Calculated properties

We ran LDA on SrCaZnGa in Amm2 and found that its formation energy is -0.33 eV/atom. When Ti2SnS5Se in P3m1 is calculated with r2SCAN+rVV10, the formation energy is -1.20 eV/atom. When Rh2ZnGe in P4/mmm is calculated with AM05, the formation energy is -0.51 eV/atom. We ran MACE-MPA-0 (machine-learned potential) on ZrCu2Sn2 in I4/mmm and found that its formation energy is -0.06 eV/atom. When ScZrRuFe in F-43m is calculated with HSE06, the formation energy is -0.28 eV/atom. We ran MACE-MPA-0 (machine-learned potential) on MgZn5CdTe7 in Cm and found that its formation energy is -0.54 eV/atom. We ran RPA@r2SCAN on KHI2 in I4/mcm and found that its formation energy is -0.94 eV/atom. We ran r2SCAN on LaCoIrGe2 in I-4m2 and found that its formation energy is -0.68 eV/atom. We ran HSE06 on Pd2Ga2Al in P-3m1 (remark: doubtful: it includes the strain energy of another functional's geometry) and found that its formation energy is -0.77 eV/atom. When CoNi2CuAl4 in Pmmm is calculated with r2SCAN+rVV10, the formation energy is -0.53 eV/atom. When ordered SnS1.5Se0.5 in P-1 is calculated with SevenNet-l3i5+D3(BJ) (machine-learned potential), the formation energy is -0.49 eV/atom. When Na2MgBrClI2 in Immm is calculated with LDA, the formation energy is -1.60 eV/atom. When SrAuZnGa2 in I-4m2 is calculated with GAM, the formation energy is -0.20 eV/atom. We ran MS-PBEl on In3AuSb4 in I-42m and found that its formation energy is -0.03 eV/atom. When RbSrAs in P4/nmm is calculated with WC, the formation energy is -0.78 eV/atom. When Bi3S3Se2 in I4/mmm is calculated with LDA (remark: doubtful: it includes the strain energy of another functional's geometry), the formation energy is -0.11 eV/atom.